Calculated properties

DFT (PBE) predicts that WP (space group I4_1md) (remark: doubtful: differences from other cells or methods may come from unequal k-meshes, smearings or other settings) has a G_VRH of 120.5 GPa, an aggregate Young's modulus Y (VRH) of 309.9 GPa, a c11 of 412.3 GPa, a c12 of 180.6 GPa, a c13 of 168.9 GPa and a c33 of 328.4 GPa. PET-OMat-S (machine-learned potential) gives cubic Laves phase SrPd2 (space group Fd-3m) a G_VRH of 30.50 GPa, an aggregate Young's modulus Y (VRH) of 80.95 GPa, a c11 of 108.2 GPa, a c12 of 62.89 GPa, a c44 of 37.22 GPa and a polycrystalline Poisson's ratio ν (Hill average) of 0.327. In the lab, C (Fd-3m) shows a shear modulus of 536 GPa (diamond, isotropic-solid value), a Young's modulus of 1000 GPa (diamond), a C11 of 1040 GPa (diamond), a C12 of 124 GPa (diamond, single crystal, 298 K), a C44 of 578 GPa (diamond, single crystal, 298 K) and a Poisson's ratio of 0.07 (diamond, 298 K). GFN1-xTB (tight binding) predicts that C (space group Fd-3m) has a G_VRH of 508.3 GPa, an aggregate Young's modulus Y (VRH) of 1156 GPa, a c11 of 1068 GPa, a c12 of 261.2 GPa, a c44 of 593.3 GPa and a polycrystalline Poisson's ratio ν (Hill average) of 0.137. PET-MAD-S 1.6+D3(BJ) (machine-learned potential) predicts that In2Ga2S2TeSe (space group P3) has a G_VRH of 13.33 GPa, an aggregate Young's modulus Y (VRH) of 33.82 GPa, a Γ-point frequency of the computational cell's topmost phonon branch of 331.9 cm^-1 and an energy relative to the P31m ordering of 0.036 meV/atom. SevenNet-0 (machine-learned potential) predicts that Ba2F3Cl (space group R3m) has a G_VRH of 14.77 GPa, an aggregate Young's modulus Y (VRH) of 38.73 GPa, a c11 of 68.49 GPa, a c12 of 29.16 GPa, a c13 of 19.62 GPa and a c33 of 44.73 GPa. PET-MAD-S 1.6 (machine-learned potential) gives In2GaAsSb2 (space group C2/m) (C2 order with 50% unlike pairs) a G_VRH of 21.15 GPa, an aggregate Young's modulus Y (VRH) of 56.28 GPa, a Γ-point frequency of the computational cell's topmost phonon branch of 154.7 cm^-1, an energy relative to the Imm2 ordering of -5.148 meV/atom, a polycrystalline Poisson's ratio ν (Hill average) of 0.331 and a vL (polycrystal) of 3.486 km/s. SevenNet-l3i5 (machine-learned potential) gives Sc2InGaO6 (space group R3) a G_VRH of 69.26 GPa, an aggregate Young's modulus Y (VRH) of 182.7 GPa, a c11 of 286.6 GPa, a c12 of 142.1 GPa, a c13 of 109.8 GPa and a c33 of 233.9 GPa. vdW-DF-C09 gives HfNF (space group F-43m) a G_VRH of 52.62 GPa, an aggregate Young's modulus Y (VRH) of 145.5 GPa, a c11 of 450.1 GPa, a c12 of 84.80 GPa and a c44 of 14.76 GPa. DFT (PBEsol) predicts that Zn3CdSnSiO8 (space group R3m) has a G_VRH of 29.04 GPa, an aggregate Young's modulus Y (VRH) of 82.31 GPa, a c11 of 216.4 GPa, a c12 of 151.3 GPa and a c13 of 134.1 GPa. PET-MAD-S 1.6 (machine-learned potential) gives Sc4InN5 (space group C2/m) a G_VRH of 140.1 GPa and an aggregate Young's modulus Y (VRH) of 337.1 GPa. PET-MAD-S 1.6 (machine-learned potential) predicts that AuCu3Sn4 (space group C2) has a G_VRH of 26.76 GPa, an aggregate Young's modulus Y (VRH) of 72.55 GPa, a polycrystalline Poisson's ratio ν (Hill average) of 0.355, a vL (polycrystal) of 3.632 km/s, a transverse sound velocity vt of the polycrystalline aggregate of 1.720 km/s and a Debye temperature (elastic) of 213.0 K. DFT (PBEsol) predicts that ScAlN2 (space group P4/mmm) has a G_VRH of 178.1 GPa, an aggregate Young's modulus Y (VRH) of 423.4 GPa, a c11 of 487.6 GPa, a c12 of 64.10 GPa and a c13 of 132.9 GPa. PBE+D3 gives Mg2PI (space group R3m) a G_VRH of 9.87 GPa, an aggregate Young's modulus Y (VRH) of 26.42 GPa, a c11 of 64.42 GPa, a c12 of 33.45 GPa and a c13 of 9.67 GPa. SevenNet-0 (machine-learned potential) predicts that LaBiAl2O6 (space group P4/mmm) has a G_VRH of 108.1 GPa, an aggregate Young's modulus Y (VRH) of 274.3 GPa, a c11 of 309.8 GPa, a c12 of 136.3 GPa, a c13 of 138.8 GPa and a c33 of 331.9 GPa. PET-OMAD-S (machine-learned potential) gives TaAg3 (space group Pm-3m) (using the TaRu3 cell parameters) a G_VRH of 43.02 GPa, an aggregate Young's modulus Y (VRH) of 124.2 GPa, a c11 of 376.2 GPa, a c12 of 356.0 GPa, a c44 of 100.0 GPa and a polycrystalline Poisson's ratio ν (Hill average) of 0.443. Experimentally, Ti0.25Nb0.75 (alloy, Im-3m) has a Young's modulus of 104 GPa (298 K, dynamic impact) and a Debye temperature of 254 K (calorimetric, low-temperature specific heat). MACE-MPA-0 (machine-learned potential) gives TiNb3 (space group P2/m) a G_VRH of 16.46 GPa, an aggregate Young's modulus Y (VRH) of 47.49 GPa, a polycrystalline Poisson's ratio ν (Hill average) of 0.442, a vL (polycrystal) of 4.584 km/s, a transverse sound velocity vt of the polycrystalline aggregate of 1.477 km/s and a Debye temperature (elastic) of 191.1 K. CHGNet 0.3.0 (machine-learned potential) gives CuGaW2O8 (space group P2) a G_VRH of 41.95 GPa, an aggregate Young's modulus Y (VRH) of 113.8 GPa, a polycrystalline Poisson's ratio ν (Hill average) of 0.357, a vL (polycrystal) of 4.945 km/s, a transverse sound velocity vt of the polycrystalline aggregate of 2.333 km/s and a Debye temperature (elastic) of 348.4 K. DFT (r2SCAN) predicts that Ti2N2O (space group Cmc21) has a G_VRH of 31.01 GPa, an aggregate Young's modulus Y (VRH) of 83.98 GPa, a polycrystalline Poisson's ratio ν (Hill average) of 0.354, a vL (polycrystal) of 6.954 km/s and a transverse sound velocity vt of the polycrystalline aggregate of 3.306 km/s. DFT (PBE) predicts that ZnPtF6 (space group R-3) has a G_VRH of 22.96 GPa, an aggregate Young's modulus Y (VRH) of 55.88 GPa, a c11 of 54.56 GPa, a c12 of 5.15 GPa and a c13 of 31.72 GPa. PET-OMat-S (machine-learned potential) predicts that HfWCN (space group P3m1) has a G_VRH of 193.6 GPa, an aggregate Young's modulus Y (VRH) of 477.8 GPa, a c11 of 577.9 GPa, a c12 of 154.8 GPa, a c13 of 131.9 GPa and a c33 of 708.3 GPa. PET-OMat-S (machine-learned potential) gives Cr3PO7 (space group R3m) a G_VRH of 33.53 GPa, an aggregate Young's modulus Y (VRH) of 93.33 GPa, a c11 of 168.3 GPa, a c12 of 122.4 GPa, a c13 of 119.6 GPa and a c33 of 251.5 GPa. PET-OMat-S (machine-learned potential) predicts that IrPdCo2Ge4 (space group Pm) has a G_VRH of 55.28 GPa, an aggregate Young's modulus Y (VRH) of 147.0 GPa, a polycrystalline Poisson's ratio ν (Hill average) of 0.329, a vL (polycrystal) of 4.699 km/s, a transverse sound velocity vt of the polycrystalline aggregate of 2.371 km/s and a Debye temperature (elastic) of 321.4 K. PET-OMAD-S+D3(BJ) (machine-learned potential) gives Mg2CaCl6 (space group C2/m) a G_VRH of 13.59 GPa, an aggregate Young's modulus Y (VRH) of 34.38 GPa and a polycrystalline Poisson's ratio ν (Hill average) of 0.265. DFT (PBEsol) predicts that GaAl2P3 (space group Imm2) has a G_VRH of 47.95 GPa and an aggregate Young's modulus Y (VRH) of 121.4 GPa.